formula  space group  case  theory  remark  workfunction [eV]
NbSeTe  P-3m1  sheet, 5 layers  PBE+rVV10L  doubtful  5.35